Computed values

When the Σ3 (112)[1-10] symmetric tilt grain boundary in rock-salt MgO is calculated with PBEsol (remark: not checked against measurements), the interfacial work of separation is 3.06 J/m^2.
We ran RPBE on the asymmetric Σ3 [1-10] tilt boundary in NaCl-type ZrN with (22-1) of one grain facing (001) of the other (remark: not checked against measurements; a lower structure may exist; the cut leaves faces that lie above the crystal's plain ones) and found that its interfacial work of separation is 2.28 J/m^2.
When the twin boundary on (10-11) in WC-type TaN is calculated with RPBE (remark: not checked against measurements), the interfacial work of separation is 4.04 J/m^2.
When the (30-31)[1-210] symmetric tilt grain boundary in hcp Ru is calculated with PBEsol (remark: not checked against measurements; a lower structure may exist; may depend on the cell's size), the interfacial work of separation is 5.18 J/m^2.